Pt4Ag [R-3m] | DFT (r2SCAN) | total DOS at the Fermi energy calculated with SOC: 1.06 per eV per atom
C11H8N4 [P21/m] | r2SCAN+rVV10 shifted to the HSE06 gap | direct absorption coefficient at 589 nm: 0.00 per μm | photovoltaic efficiency limit of a 0.5 μm film from direct optical transitions: 15.6 %